Calculated properties

an O vacancy with added Cl near the interface of amorphous HfO2 on monolayer WS2, 1.1 Å into the amorphous HfO2 from interface 1 by HISS (remark: one site in one model; the defect moves or rebonds away from this site; a lower structure may be missing; not checked against measurements) => passivation reaction energy (negative = exothermic) with Cl$_2$ molecules as the reservoir, E$_F$ at mid-gap of monolayer WS$_2$ -0.91 eV, passivation reaction energy (negative if exothermic) from HCl, releasing 1/2 H2 (Fermi level at mid-gap of monolayer WS2) 0.11 eV
a Si dangling bond (backed by three C) with added Cl near the interface of Al2O3 on 4H-SiC(0001), 0.9 Å into the 4H-SiC from interface 1, the Si face, (0001), of 4H-SiC against Al2O3 by HSE06 (remark: one site in one model; the site was built around H, so may be tight; a lower structure may be missing; not checked against measurements) => reaction energy of defect passivation against molecular Cl$_2$, with the Fermi level half the band gap above the 4H-SiC valence band edge (positive if endothermic, negative if exothermic) -1.28 eV, energy of passivation by HCl with release of 1/2 H$_2$ (exothermic if negative), Fermi level at mid-gap of 4H-SiC -0.30 eV
sulfur vacancy with an added chlorine atom near the interface of amorphous SiO$_2$ deposited on monolayer MoS$_2$, 1.5 Å into the monolayer MoS2 from interface 1 by HISS (remark: one site in one model; not checked against measurements) => passivation reaction energy (negative = exothermic) with Cl$_2$ molecules as the reservoir, E$_F$ at mid-gap of monolayer MoS$_2$ -2.23 eV, passivation reaction energy (negative if exothermic) from HCl, releasing 1/2 H2 (Fermi level at mid-gap of monolayer MoS2) -1.21 eV
Si$_2$N$_2$O on (001)-oriented Si, Si dangling bond (backed by three Si, a centre of the Pb family) with added Cl near the interface, 0.9 Å into the Si from interface 1 by HSE06 (remark: one site in one model; the site was built around H, so may be tight; a lower structure may be missing; not checked against measurements) => passivation energy relative to Cl$_2$ molecules (negative if exothermic) with the Fermi level at Si midgap -1.35 eV, passivation energy with HCl, releasing 1/2 H$_2$ (negative if exothermic, Fermi level at Si midgap) -0.37 eV
Si dangling bond (backed by two Si and one Ge) with added Cl near the interface of HfO2/SiO2 on Si0.5Ge0.5(001) strained to Si, 0.6 Å into the Si0.5Ge0.5 from interface 1, the upper (001) face of Si0.5Ge0.5 against SiO2 by HISS (remark: one site in one model; the site was built around H, so may be tight; a lower structure may be missing; not checked against measurements) => ΔE$_{rxn}$ for passivation at E$_F$ = (E$_C$ + E$_V$)/2 of Si$_{0.5}$Ge$_{0.5}$ (molecular Cl$_2$ reservoir, negative = exothermic) -2.86 eV, energy of passivation by HCl with release of 1/2 H$_2$ (exothermic if negative), Fermi level at mid-gap of Si$_{0.5}$Ge$_{0.5}$ -1.84 eV